| crystal | space group | method | result | observed |
|---|---|---|---|---|
| intermetallic ScCu$_4$Zn$_4$ | I4/mmm | DFT-r2SCAN | bandwidth of hyperbolic dispersion 0.00 eV; average interband dielectric loss factor ε″ over the 800–2500 nm band 41 | - |
| trigonal GdH$_3$ | - | DFT-r2SCAN | rigidity modulus 55.2 GPa; tensile modulus 134 GPa; Poisson ratio (ν) 0.21; density ρ 6.66 g/cm³; K 77.8 GPa; A^U 0.62 | density 6.57 g/cm³, bulk modulus 80 GPa (hcp, pressure derivative fixed at 4, X-ray compression) |
| La$_4$O$_4$Se$_3$ | Amm2 | DFT-r2SCAN | mean Bader atomic volume of lanthanum 19.9 Å^3; mean Bader atomic volume of oxygen 14.6 Å^3; mean Bader atomic volume of selenium 31.7 Å^3 | - |
| FrPdTe | C2/m | r²SCAN+rVV10 | average Bader charge of Fr 0.76 e; average Bader charge of Pd -0.27 e; average Bader charge of Te -0.49 e | - |